Task: estimate the r2SCAN meta-GGA result for CuAgHgI4 in I-4.
Answer: E_f -0.4 eV atom⁻¹